Computed values

Formula  Symmetry  Case  Functional  Remark  Result
fluorite-type PtSn2  -  Ir_Pt, 1 in 8  rev-vdW-DF2  doubtful  D(E) averaged from about 0.4 eV below to about 0.4 eV above E_F 0.331 states/eV per atom
CaCuAl  P31m  Ga substituting for Al, 1 in 9  MACE-MPA-0 (machine-learned potential)  -  substitution energy -0.2 eV
rhombohedral CoCu2Al  R3m  (11-20) surface, 3.9 Å film  r²SCAN  -  electron work function 4.5 eV
Zr2N2AtI  C2/c  -  HSE06+D3  -  average distance from At to its 2 nearest neighbors 3.042 angstrom; average distance from I to its 2 nearest neighbors 2.961 angstrom